First-principles data

| crystal | system | theory | remark | net charge on the attacked Te by Bader partitioning [e] | q_Bader(leaving O) [e] | Bader charge q of the O from the incoming molecule [e] | net atomic charge of the transferred H from Bader analysis [e] |
|---|---|---|---|---|---|---|---|
| non-crystalline TeO2 | reaction Te-O + H2O → Te-OH + H-O of one molecule with one Te-O bond, at one 1.88 Å bond picked for a low product, with the attacked Te bonded to 3 O, and the leaving O to 2 Te at an angle of 129° to the bond, in the product | r²SCAN+rVV10 | a learned potential made the glass; the molecule splits at another bond first; the attacked bond doesn't fully break | 2.41 | -1.22 | -1.26 | 0.65 |